Calculated properties

We ran RPBE//rev-vdW-DF2 on the reaction CH3CH(CH3)OH* → CH3C(CH3)OH* + H* on Ru(0001) precovered with 1.9 (EtCp) per nm² (1.59 nm² cell) (remark: the clean surface's cell may differ in width) and found that its transition-state destabilisation relative to the clean surface, both energies referenced to the gas (positive = less stable) is 0.62 eV.